DFT results

Mg2TaN3(010) slab (C2/m), 9.2 Å film | WC | IP: 4.6 eV